## H-covered Si(001)-2×1, reaction SnH4(g) + H* → SnH3* + H2(g) (exchange with a surface group; the two bonds swap partners) at a surface Ge atom next to Ge, 2.36 nm² cell
transition-state theory on HSE06-D3(BJ)//r2SCAN+rVV10 results
remark: not checked against measurements
base-10 logarithm of the rate constant (s⁻¹) at 800 °C, with the adsorbed state as the initial state: 3.8